Computed values

At the r2SCAN+rVV10 level, cubic rhodium(111)/rhombohedral alumina(0001) shows a shortest distance across of 2.37 Å and an interface dipole of 1.37 eV. At the r2SCAN+rVV10 level, cubic nickel(100)/cubic TbMg(100) shows a work of separation of 3.67 J/m², a shortest distance across of 2.50 Å and a contact potential of 2.19 eV. According to r2SCAN with HSE06 band edges, cadmium selenide (10-10) covered by antimony (remark: this method failed a lab check: a barrier's change between two contacts on one III–V crystal; this method failed a lab check: a barrier's change between two nitrides or other such compounds on Si or Ge) has an electron barrier of 0.0933 eV and a hole barrier of 1.32 eV. According to r2SCAN+rVV10 with HSE06 band edges, the 2D heterostructure PtSeS/tungsten ditelluride (remark: unreliable, as it has next to no gap; this method failed a lab check: barrier for holes) has a hole barrier from the lower sheet into the upper of 1.79 eV. According to r2SCAN+rVV10, the silver(111)/baddeleyite-structured zirconia(001) interface has a spacing of 2.11 Å. At the r2SCAN+rVV10 level, monoclinic molybdenum ditelluride (001)/trigonal magnesium chloride (0001) (remark: this method failed a lab check: work of separation) shows a work of separation of 0.221 J/m². According to r2SCAN+rVV10 with HSE06 band edges, a monoclinic tantalum ditelluride (20-1)/cubic rubidium bromide (100) stack (remark: this method failed a lab check: a barrier's change between two metals on one substrate) has an electron barrier of 3.64 eV and a hole barrier of 1.72 eV. According to r2SCAN+rVV10, tetragonal copper aluminum disulfide (110)/cubic silicon(110), lattice match 2 has a work of separation of 2.02 J/m², a shortest distance across of 2.25 Å and an interface dipole of -0.274 eV. At the r2SCAN+rVV10 with HSE06 band edges level, a cubic V₃Sn(110)/cubic potassium tantalate (110) stack (remark: this method failed a lab check: a barrier's change between two metals on one substrate) shows an electron barrier of -0.159 eV and a hole barrier of 3.59 eV. According to r2SCAN+rVV10, the ruthenium(0001)/bixbyite-structured indium oxide (110) interface (remark: this method failed a lab check: a work of adhesion's change between two substrates) has a work of separation of 2.09 J/m², a work of adhesion (at most twice the metal's surface energy) of 2.09 J/m² and a contact angle of 111 degrees. According to r2SCAN+rVV10, cubic platinum(111)/cubic FeNi₃(111) has a work of separation of 4.62 J/m², a shortest distance across of 2.40 Å and a contact potential of 0.601 eV. At the r2SCAN level, TaN (P-62m) shows an energy given off on taking up solid Ni of 0.00 eV per Ni atom and a mass that the first step takes up as Ni of 0.0 %. At the r2SCAN level, tetragonal BeGa₂SnP₄ (beryllium gallium tin phosphide) (No. 121) shows a strain at the best match to Si(001) that keeps its symmetry of 0.3 %, a smallest cell that fits Si(001) within 2% of 30 Å², a strain at the best simple match to Si(001) that keeps its symmetry of 0.3 % and a strain at the best simple match to Si(001) of 0.3 %. At the HSE06 + spin-orbit coupling level, the InₓGa₁₋ₓSb (x = 0.1875)–aluminum antimonide heterointerface, coherently strained to (001)-oriented GaSb shows an electron barrier from the first layer into the second of 0.520 eV, a hole barrier from the first layer into the second of 0.511 eV and a computed first layer's gap of 0.425 eV. At the r2SCAN+rVV10 level, P63/mcm Y5Si3(0001) on P63/mmc V2AlC(0001) shows a work of separation of 3.53 J/m², a shortest distance across of 2.46 Å and a contact potential of -1.11 eV. At the r2SCAN+rVV10 level, hexagonal ThIr₅(0001)/cubic aluminum antimonide (100), lattice match 3 shows a shortest distance across of 2.40 Å and an interface dipole of 0.126 eV. According to r2SCAN+rVV10 with HSE06 band edges, Fm-3m KCl(110) on Pmn21 Ag3PS4(100) has a valence offset (film less substrate) of -2.57 eV and a conduction offset (film less substrate) of 1.73 eV. According to r2SCAN+rVV10 with HSE06 band edges, a rhombohedral Ti₅Al₂C₃(0001)/hexagonal boron nitride (0001) stack (remark: this method failed a lab check: a barrier's change between two metals on one substrate) has an electron barrier of 1.83 eV and a hole barrier of 3.68 eV. According to r2SCAN+rVV10 with HSE06 band edges, the 2D heterostructure magnesium thioaluminate/hafnium nitride bromide (remark: this method failed a lab check: barrier for holes) has a hole barrier from the lower sheet into the upper of -1.05 eV. According to r2SCAN+rVV10, cubic ytterbium(100)/cubic strontium oxide (100) has a shortest distance across of 2.38 Å and an interface dipole of 2.79 eV. At the r2SCAN+rVV10 with HSE06 band edges level, Fm-3m RbBr(100) on I4/mmm Ca2ZnN2(001) shows a valence offset (film less substrate) of -4.20 eV and a conduction offset (film less substrate) of -0.442 eV. According to r2SCAN+rVV10, cubic sodium sulfide (110)/cubic cadmium telluride (110) has a work of separation of 0.800 J/m², a shortest distance across of 2.60 Å and an interface dipole of -1.57 eV. At the r2SCAN level, eta-Fe₂Ti₄O shows a largest atomic moment of 2.00 μB, a magnetisation of 0.18 T, a size of the spin polarisation at Fermi level of 6 % and a lead of parallel spins over the best other order of 30.3 meV per magnetic atom. At the r2SCAN+rVV10 level, cubic silver(100)/cubic barium oxide (100) shows a shortest distance across of 2.80 Å and an interface dipole of 1.99 eV.